Calculated properties

crystal, symmetry, functional, remark, result, measured
"TiN(100) (Fm3̄m) grown on Ti(0001) (P6₃/mmc), fit 2", -, r2SCAN+rVV10, -, work of separation 3.37 J/m²; shortest distance across 2.05 Å; contact potential -1.82 eV, -
junction between ZnₓCd₁₋ₓSe (x = 0.1875) and Zn₀.₃₇₅Mg₀.₆₂₅Se₀.₈₇₅Te₀.₁₂₅ on a (001) Zn₀.₃₇₅Cd₀.₆₂₅Se substrate, -, HSE06 + SOC, -, electron barrier from the first layer into the second 0.928 eV; hole barrier from the first layer into the second 0.133 eV; computed first layer's gap 1.47 eV; computed second layer's gap 2.54 eV, -
Fe(111) (Im3̄m) grown on CaF₂(111) (Fm3̄m), -, r2SCAN+rVV10, this method failed a lab check: work of separation, work of separation 1.15 J/m², -
R-3m Bi(01-12) on P63mc AlN(10-10), -, r2SCAN+rVV10, this method failed a lab check: work of separation, work of separation 0.847 J/m², -
In0.375Ga0.625As0.875Sb0.125/Al0.375Ga0.625As0.5625Sb0.4375 on InP(001), -, HSE06 + SOC, -, electron barrier from the first layer into the second 0.721 eV; hole barrier from the first layer into the second -0.00694 eV; computed first layer's gap 0.502 eV; computed second layer's gap 1.22 eV, -
perovskite SrTaO2N, I4/mcm, HSE06 hybrid DFT, -, computed band gap 2.04 eV, "optical gap 2.1 eV (perovskite, powder, from absorption onset wavelength, diffuse reflectance)"
film of NaI(100) (Fm3̄m) on CaMg₂As₂(0001) (P3̄m1), -, r2SCAN+rVV10 with HSE06 band edges, -, valence offset (film less substrate) -2.60 eV; conduction offset (film less substrate) 0.0272 eV, -
Cr₃C₂(001) (Pnma) contact to CaTe(100) (Fm3̄m), -, r2SCAN+rVV10 with HSE06 band edges, this method failed a lab check: a barrier's change between two metals on one substrate, electron barrier 0.431 eV; hole barrier 1.59 eV, -
P-3m1 Ti2O(0001) on P63/mmc MoTe2(0001), -, r2SCAN+rVV10, -, shortest distance across 2.77 Å; interface dipole 0.0896 eV, -
film of CaO(100) (Fm3̄m) on Lu₂SiO₅(201̄) (C2/c), -, r2SCAN+rVV10 with HSE06 band edges, -, valence offset (film less substrate) 0.854 eV; conduction offset (film less substrate) -0.351 eV, -
P63mc GaN(10-10) on I41/a SrAu2O4(100), -, r2SCAN+rVV10, -, work of separation 2.28 J/m²; shortest distance across 1.48 Å; interface dipole -0.495 eV, -
Pt₃Ga on amorphous HfSiO₄, -, r2SCAN meta-GGA, a learned potential made the glass, work function of the parted electrode 5.05 eV; unrelaxed work of separation 0.733 J/m², -
NaF(100) (Fm3̄m) grown on MgB₄(101) (Pnma), -, r2SCAN+rVV10, -, work of separation 0.762 J/m²; shortest distance across 1.71 Å; interface dipole -2.80 eV, -
"NdSe(100) (Fm3̄m) grown on GaSb(100) (F4̄3m), fit 2", -, r2SCAN+rVV10, this method failed a lab check: work of separation, work of separation 1.47 J/m², -
YCu₅(101̄0) (P6/mmm) contact to YNbO₄(010) (C2/c), -, r2SCAN+rVV10 with HSE06 band edges, this method failed a lab check: a barrier's change between two metals on one substrate, electron barrier 0.504 eV; hole barrier 4.68 eV, -
AlCa on amorphous ZrO2, -, r2SCAN meta-GGA, a learned potential made the glass; this method failed a lab check: effective work function on HfO₂, effective work function 3.56 eV, -
I4/mmm MoSi2(101) on F-43m BeSe(110), -, r2SCAN+rVV10 with HSE06 band edges, this method failed a lab check: a barrier's change between two metals on one substrate, electron barrier 1.72 eV; hole barrier 1.61 eV, -
film of CuI(110) (F4̄3m) on PbTiO₃(100) (P4mm), -, r2SCAN+rVV10 with HSE06 band edges, -, valence offset (film less substrate) 1.52 eV; conduction offset (film less substrate) 1.22 eV, -
interface between amorphous Si₀.₈Al₀.₂O₁.₃₈N₀.₃₅ and 4H-SiC, -, r2SCAN meta-GGA, a learned potential made the glass, insulator density 2.41 g/cm³; insulator's optical permittivity 2.46, -
Gd/InGaAs₂(001) interface, -, r2SCAN meta-GGA, -, interface energy -3.95 J/m², -
film of CaWO₄(001) (I4₁/a) on TiO₂(112) (I4₁/amd), -, r2SCAN+rVV10 with HSE06 band edges, -, valence offset (film less substrate) -0.735 eV; conduction offset (film less substrate) 1.25 eV, -
Fm-3m VH2(111) on Fm-3m K2Te(111), -, r2SCAN+rVV10 with HSE06 band edges, this method failed a lab check: a barrier's change between two metals on one substrate, electron barrier 1.06 eV; hole barrier 1.72 eV, -
"ZrTe(101̄1) (P6̄m2) contact to GaN(101̄0) (P6₃mc), fit 2", -, r2SCAN+rVV10 with HSE06 band edges, this method failed a lab check: a barrier's change between two metals on one substrate, electron barrier 0.483 eV; hole barrier 2.72 eV, -
Ta₄MgN₃, "R3̄m, No. 166", r2SCAN meta-GGA, -, bulk modulus 258 GPa, -